Simulation summary

1. cubic magnesium oxide [#225], magnesium-site iron, substituted fraction x = 1/27: r2SCAN calculated widest gap near the Fermi level 2.333 eV, calculated gap between filled and empty levels 0.000 eV [experimental value: undoped MgO (Fm-3m): band gap 7.6 eV]